## Ge3N4 in P31c, neutral N interstitial, 28-atom cell, N-rich
DFT-PBEsol results
E_form: 3.9 eV

## In4AlP4Sb in Cm, (010) surface, 6.3 Å film
DFT-PBE results
average nearest-neighbor distance: 2.518 Å
extent of the slab's atomic coordinates along the surface normal: 5.183 Å
minimum nearest-neighbour distance: 2.333 Å

## ZnGeN2 in R3m, no. 160, (11-20) slab, 8.0 Å slab
DFT-PBEsol results
E_surf: 1.3 J m-2

## zinc-blende SnGe
AM05 results
theoretical VBM–CBM gap: 0.0 eV